Simulation summary

With a calculation of effective masses (r²SCAN on HSE06's structure, without spin-orbit coupling), we obtain for Zn$_3$BeSe$_4$ in P$\bar{4}$3m a holes' distance to the next band at their edge of 0.00 eV.

With a calculation of effective masses (r²SCAN on HSE06's structure, without spin-orbit coupling), we obtain for Bi$_2$InO$_4$F in C2/m a holes' distance to the next band at their edge of 0.63 eV.

Calculations on Ba$_2$TiOF$_6$ in C2/m with r²SCAN+U+rVV10 yield a holes' distance to the next band at their edge of 0.05 eV.

Calculations on Ti$_3$SnO$_8$ in P2 with a calculation of effective masses (r²SCAN on HSE06's structure, without spin-orbit coupling) yield a holes' distance to the next band at their edge of 0.09 eV.

Calculations on ordered Ga$_{0.5}$Al$_{0.5}$Cl$_2$ in P2$_1$/c with a calculation of effective masses (r²SCAN on HSE06's structure, without spin-orbit coupling) yield a holes' distance to the next band at their edge of 0.11 eV.

Calculations on ordered In$_{0.5}$Al$_{0.5}$P in P$\bar{4}$m2 with a calculation of effective masses (r²SCAN on HSE06's structure, without spin-orbit coupling) yield a holes' distance to the next band at their edge of 0.00 eV.

With a calculation of effective masses (r²SCAN on HSE06's structure, without spin-orbit coupling), we obtain for Bi$_{14}$WO$_{24}$ in P1 a holes' distance to the next band at their edge of 0.10 eV.